DFT results

Al5InP6 in No. 21, neutral indium-on-phosphorus antisite (next to 4 Al), simulation box of 24 atoms by GGA-PBEsol (remark: doubtful) → total magnetization of the cell 0.359 μ_B, largest local spin magnetic moment μ_spin 0.067 μ_B